DFT results

Compound  System  Theory  Remark  Result
pristine m-HfO2(001)  ordered monolayer of the alcohol C12H26O (R-OH → RO* + H*, R = dodecyl, H* on a surface anion), 2.53 molecules/nm², 2 per cell  rev-vdW-DF2  includes a rearrangement of the surface  count of tail torsion angles in the gauche state 0 per cell; average number of bonds to the surface 1.5 per molecule; average O–Hf bond length (molecule–surface) 2.09 angstrom
clean Cu(111)  ordered monolayer of the thiol C8H18S (R-SH → RS* + ½ H2, R = octyl), 4.55 molecules/nm², 1 per cell  rev-vdW-DF2  without the metal adatoms that real thiolates bind  count of tail torsion angles in the gauche state 0 per cell; average number of bonds to the surface 2 per molecule; average S–Cu bond length (molecule–surface) 2.29 angstrom
clean W(110)  ordered monolayer of the carboxylic acid C19H38O2 (R-COOH → RCOO* + ½ H2, R = octadecyl), 4.72 molecules/nm², 1 per cell  rev-vdW-DF2  -  count of tail torsion angles in the gauche state 0 per cell; average number of bonds to the surface 2 per molecule; average O–W bond length (molecule–surface) 2.10 angstrom
bare Co(0001)  ordered monolayer of the phosphonic acid C11H23O3P (R-PO(OH)2 → RPO3H* + ½ H2, R = undec-10-enyl), 3.17 molecules per nm², 1 per cell  rev-vdW-DF2  -  count of tail torsion angles in the gauche state 0 per cell; average number of bonds to the surface 2 per molecule; average O–Co bond length (molecule–surface) 1.99 angstrom
bare α-Al2O3(0001)  ordered monolayer of the phosphonic acid C12H27O3P (R-PO(OH)2 → RPO3H* + H*, R = dodecyl, H* on a surface anion), 2.56 molecules per nm², 1 per cell  rev-vdW-DF2  protons moved, so the layer isn't quite the equation's product; includes a rearrangement of the surface  count of tail torsion angles in the gauche state 0 per cell; average number of bonds to the surface 3 per molecule; average O–Al bond length (molecule–surface) 1.82 angstrom
clean Mo(110)  ordered monolayer of the carboxylic acid C13H23F3O2 (R-COOH → RCOO* + ½ H2, R = 12,12,12-trifluorododecyl), 4.09 molecules/nm², 2 per cell  rev-vdW-DF2  a carboxylate has bent over, and binds through its carbon too  count of tail torsion angles in the gauche state 0 per cell; average number of bonds to the surface 6 per molecule; average O–Mo bond length (molecule–surface) 2.18 angstrom; average C–Mo bond length (molecule–surface) 2.44 angstrom
pristine m-ZrO2(-111)  ordered monolayer of the phosphonic acid C18H39O3P (R-PO(OH)2 → RPO3H* + H*, R = octadecyl, H* on a surface anion), 2.25 molecules/nm², 1 per cell  rev-vdW-DF2  protons moved, so the layer isn't quite the equation's product  count of tail torsion angles in the gauche state 0 per cell; average number of bonds to the surface 3 per molecule; average O–Zr bond length (molecule–surface) 2.18 angstrom